β-Si3N4(0001) with 6.0 NH2 and 6.0 NH per nm², Cl atom (bonded to Ge; Cl-Ge 2.37 Å; one of 2 alike) of intact adsorbed GeCl4, coverage 0.67 per nm²; HSE06 ΔSCF on r²SCAN+rVV10 geometries (remark: its lab check passed, but had no case like this; a bond of the surface opens); Cl 2p3/2 core ionization energy (relative to the vacuum level of the surface with no adsorbate, calibrated using one experimental peak): 201.53 eV
pristine Pt(111), MoCl5 adsorbed on a full inhibitor layer of acetic acid (bound by AcOH → C2H3O2* + ½ H2; 7.2 per nm²), 1.67 nm² supercell; transition-state theory on rev-vdW-DF2//r²SCAN+rVV10 (remark: not checked against measurements; each molecule is taken to wait as the bound ion; the adsorbed precursor is ionized, so this holds only at about one per cell; with estimated vibrations); Arrhenius parameter E_a of molecular desorption at 400 °C: 1.03 eV; common logarithm of k_des in s⁻¹ for the molecularly adsorbed species leaving intact at 250 °C: 6.9; common logarithm of k_des in s⁻¹ for the molecularly adsorbed species leaving intact at 400 °C: 9.2; common logarithm of k_des in s⁻¹ for the molecularly adsorbed species leaving intact at 550 °C: 10.6